{"formula": "monoclinic NaAuSe₂ (sodium gold selenide)", "sg": "#14", "case": "(010) surface plane, 12.5 Å thick layer", "xc": "r2SCAN", "ionization energy [eV]": 5.01}
{"formula": "tetragonal RbLiZnO₂ (rubidium lithium zinc oxide)", "sg": "#119", "case": "(100) surface plane, 7.0 Å thick layer", "xc": "HSE06", "ionization energy [eV]": 5.15}
{"formula": "hexagonal NaBeP (sodium beryllium phosphide)", "sg": "#187", "case": "(112̄0) surface plane, 9.1 Å thick layer", "xc": "HSE12s", "ionization energy [eV]": 4.21}
{"formula": "monoclinic InGaSe₃ (indium gallium selenide)", "sg": "#9", "case": "(010) surface plane, 11.9 Å thick layer", "xc": "r2SCAN", "ionization energy [eV]": 6.05}
{"formula": "tetragonal potassium tetrahydroborate (KBH₄)", "sg": "#137", "case": "(001) surface plane, 16.3 Å thick layer", "xc": "MS2", "ionization energy [eV]": 7.01}
{"formula": "monoclinic MgPbSe₂ (magnesium lead selenide)", "sg": "#12", "case": "(100) surface plane, 16.2 Å thick layer", "xc": "r2SCAN", "ionization energy [eV]": 4.50}
{"formula": "orthorhombic InGaAlP₃ (indium gallium aluminum phosphide)", "sg": "#36", "case": "(110) surface plane, 3.9 Å thick layer", "xc": "r2SCAN", "ionization energy [eV]": 5.92}
{"formula": "rhombohedral In₃Al₂N₄As", "sg": "#160", "case": "(112̄0) surface plane, 7.0 Å thick layer", "xc": "r2SCAN+SOC", "ionization energy [eV]": 5.02}